First-principles data

Task: estimate the r2SCAN+rVV10//rev-vdW-DF2 result for the reaction AlH3(N(CH3)3)* → AlH3* + N(CH3)3* on Mo(110) precovered with 2.9 (CH3)3CN per nm² (A = 1.75 nm²) (remark: the same calculation in rev-vdW-DF2 missed its lab check on clean surfaces' barriers; only an estimate, as no saddle converged).
Answer: energy of the transition state relative to the gas-phase reactant -1.67 eV

Q: What does rev-vdW-DF2 give for the reaction Ru(C2H5)Cp(CO)2* → RuCp(CO)2* + C2H5* on Ru(0001) precovered with 3.1 C2H5 per nm² (A = 1.59 nm²) (remark: this method missed its lab check on clean surfaces' barriers; the barrier may be too high, as the path starts above the reactants' lowest state; any barrier to entering the layer is left out)?
A: The energy of the transition state relative to the gas-phase reactant is -1.84 eV.

Q: What does optB88-vdW//rev-vdW-DF2 give for the reaction Ir(CH2CHCHCH2)(Cp)* → Ir(CH2CHCCH2)(Cp)* + H* on Ir(111) precovered with 7.4 O per nm² (A = 1.61 nm²) (remark: the same calculation in rev-vdW-DF2 missed its lab check on clean surfaces' barriers; any barrier to entering the layer is left out)?
A: The energy of the transition state relative to the gas-phase reactant is -0.68 eV.

Q: What does rev-vdW-DF2 give for the reaction Rh(acac)(cod)* → Rh(cyclo[CCH2CH2CHCHCH2CH2CH])(acac)* + H* on Rh(211) precovered with 11.2 B per nm² (1.78 nm² cell, acac: acetylacetonate, cod: 1,5-cyclooctadiene) (remark: this method missed its lab check on clean surfaces' barriers)?
A: The energy of the transition state relative to the gas-phase reactant is -2.46 eV.